Simulation summary

harmonic transition-state theory on RPBE//rev-vdW-DF2 run on CH₃C(C)CCH₃* → CH₃C(C)CCH₂* + H* on Ru(0001) finished: decadic logarithm of the forward rate coefficient in s⁻¹ at 200 °C = 9.6, decadic logarithm of the forward rate coefficient in s⁻¹ at 300 °C = 10.2, decadic logarithm of the forward rate coefficient in s⁻¹ at 400 °C = 10.6, log10 of the reverse rate constant in s⁻¹ at 300 °C, per site at unit coverages = 7.7
transition-state theory on optB88-vdW//r²SCAN+rVV10 run on a-SiO₂ with a surface OH coverage of 4.1 per nm², (cyclopentadienyl)indium adsorbed on a full inhibitor layer of (dimethylamino)trimethylsilane (bound by SiMe3(NMe2) + H* → SiC3H9* + C2H7N; 2.8 per nm²), less one molecule per cell,, 1.45 nm² supercell (remark: not checked against measurements; one patch of a glass that a learned potential made; the slab has a lower form; with estimated vibrations) finished: molecular desorption activation energy from the local Arrhenius slope at 250 °C = 0.65 eV, decadic logarithm of the molecular desorption rate constant in s⁻¹ at 150 °C = 8.4, decadic logarithm of the molecular desorption rate constant in s⁻¹ at 250 °C = 9.9, decadic logarithm of the molecular desorption rate constant in s⁻¹ at 350 °C = 10.9
PBEsol ΔSCF on r²SCAN+rVV10 geometries run on amorphous Al₂O₃ surface at a coverage of 7.2 OH per nm², surface Al atom (bonded to 4 O, and to N of the adsorbate; 1.7 Å below the adsorbate-free surface's top heavy atom) beside intact adsorbed SiMe3(NMe2), adsorbate coverage of 0.90 per nm² (remark: its lab check passed, but had no case like this; one small patch, and a learned potential made the glass; the surface is metastable, as it has a lower form) finished: ΔE_B(Al 2p3/2) relative to the substrate line = 0.66 eV
r²SCAN+rVV10 run on otherwise H-terminated Si(001)-2×1, band of the antisymmetric stretch of H bonded to B and Si (mixed with the symmetric stretch of H bonded to B and Si; one mode per cell) at the reacting site after the step B2H6(g) → BH3* + BH3(g) (at the two atoms of one dimer (bare Si and bare Si)), cell area 2.4 nm² (remark: the product may have lower forms) finished: harmonic vibrational wavenumber ν̃ = 1258 cm-1, ω_harm (D in place of H) = 893 cm-1
r²SCAN+rVV10 run on a free-standing (111) film of 8 cation layers cut from cubic (Fm-3m) HfO2, bare, held to its symmetry (remark: not checked against measurements; keeps its phase only while its symmetry is held) finished: distance between cation planes 1 and 2, counting inward from the surface (average of top and bottom faces) = 2.866 Å, distance between cation planes 2 and 3, counting inward from the surface (average of top and bottom faces) = 2.923 Å, distance between cation planes 3 and 4, counting inward from the surface (average of top and bottom faces) = 2.912 Å, distance between cation planes 4 and 5, counting inward from the surface (average of top and bottom faces) = 2.915 Å
ωB97X-D3(BJ) run on exit-channel complex of the gas-phase GaF₃ + H → GaF₂ + HF abstraction, total electron spin 1/2 finished: length of the Ga–F bond that is cleaved in the reaction = 2.29 Å, Mayer bond order of the Ga–F bond broken in the reaction = 0.23, hydrogen–fluorine distance for the bond that the reaction forms = 0.96 Å, Mayer bond order of the H–F bond formed in the reaction = 0.86
ωB97X-D3(BJ) run on gas-phase abstraction TS connecting the reactants ZnCl₂ + SiH₃ to the products ZnCl + SiH₃Cl, reaction path with 2S+1 = 2 finished: length of the breaking Zn–Cl bond = 2.39 Å, Zn–Cl Mayer BO (bond being broken) = 0.49, incipient Si–Cl bond distance = 2.32 Å, Mayer bond order between the bond-forming Si and Cl atoms = 0.67
HSE06 on r²SCAN geometries run on amorphous In-Ga-Zn oxide (In:Ga:Zn = 2:1:2), Zn atom (bonded to 4 O at 1.90 to 2.12 Å), defect-free, quenched sample 2 (remark: such values missed their lab check; a learned potential made the glass) finished: zinc-67 quadrupolar coupling C_Q = -27.8 MHz